DFT results

crystal  space group  theory  theoretical bandgap energy [eV]
YAuAgGa  Imm2  DFT (PBEsol)  0.0